DFT results

Compound, Space group, Case, Method, Calculated band gap [eV], experiment
MgCd2Hg2Te5, C2/m, at 8 GPa, r2SCAN, 0.0, -
CaCu, Pm-3m, on the lattice of CaZn, HSE06, 0.0, -
ZrTiPt10P2, I4/mmm, -, optPBE-vdW, 0.0, -
Ti3ZrBi2P2, P-6m2, -, HSE06, 0.0, -
SnHfMoS6, P3m1, -, M06-SX, 0.0, -
TiPdAu, I4mm, -, PBEsol+DMFT, 0.0, -
Be2Sn2P3Sb, C2, -, HSE06, 1.0, -
La5AuS8, I-4, -, M05-2X, 4.1, -
Y3CoZn2, P4/mmm, -, PBEsol+DMFT, 0.0, -
HgCoC4N4Se4, I-4, "+1.6% biaxial strain in the (001) plane, other dimensions held", PBEsol+DMFT, 2.9, -
Ba2Cu2ZnO2S2, I4/mmm, -, PBEsol, 0.8, -
Mn7CuO8, P4/mmm, on the lattice of Mg7CuO8, HSE06, 0.0, -
gallium(III) sulfide (Ga2S3), R-3c, -, PBEsol, 0.6, Ga2S3 (Cc): band gap = 3.2 eV
Au2HgSiS3Se, Cm, -, r²SCANh, 1.3, -
InGa2Al3As6, P3m1, -, HSE06, 1.4, -
Ag4Co, Ibam, -, PBEsol+DMFT, 0.0, -